DFT results

Crystal  System  Method  Remark  Activation barrier from the adsorbed reactant [eV]
reaction cyclo[C(C)CHCHCHCH]* → CHCHC(C)CHCH* on Si-terminated HfSi(210) (axes b < c < a)  -  optB88-vdW//rev-vdW-DF2  the same calculation in rev-vdW-DF2 missed its lab check  1.47
the reaction RhCl(CO)2* → RhCl(CO)* + CO* on Rh(211) precovered with 5.6 Al per nm²  1.07 nm² cell  RPBE//rev-vdW-DF2  a ligand is bound by another atom than usual; an adsorbed state may be short-lived; it may split as it lands  0.04